DFT results

a free-standing (001) film of 2 cation layers cut from polar orthorhombic (Pca21) Hf0.5Zr0.5O2, polar axis c, Hf and Zr in alternate planes, with 2 × (O replaced by 2 F) on each face per 26 Å² cell, faces named by its polarization as cut
functional: PBEsol on r²SCAN+rVV10 geometries
remark: not checked against measurements; the film left that phase as it relaxed, and what it became depends on the search
slab excess energy over the bulk crystal and isolated HF and H2O at 0 K, divided by the combined area of both faces: -1.343 J/m2
energy with respect to the bulk monoclinic (P21/c) phase and isolated HF and H2O molecules at 0 K: -1052.2 meV per cation
vacuum level on the side the polarization points toward minus that on the opposite side: 0.00 eV